Calculations on Sc3BN4 (space group Cmc21) with DFT-PBE yield a heat of formation of -1.3 eV per atom. With MS2, we obtain for orthorhombic TiNiGeV (space group Pmn2_1, orthorhombic) (remark: doubtful: it includes the strain energy of another functional's geometry) a heat of formation of -0.4 eV per atom. Calculations on trigonal Cu9In2Sn (space group P-3m1, trigonal) with DFT-r2SCAN yield a heat of formation of 0.0 eV per atom. Calculations on tetragonal SrCaRu2O6 (space group I-42m, tetragonal) with DFT-r2SCAN yield a heat of formation of -2.0 eV per atom.